Calculated properties

Task: estimate the GGA-PBEsol result for GeSi5C6 (C222, no. 21) (remark: without LO-TO splitting).
Answer: ω_max(Γ) 864 cm^-1

Task: estimate the PET-OMAD-S (machine-learned potential) result for Nb (Fddd) (remark: without LO-TO splitting).
Answer: ω_max(Γ) 205 cm^-1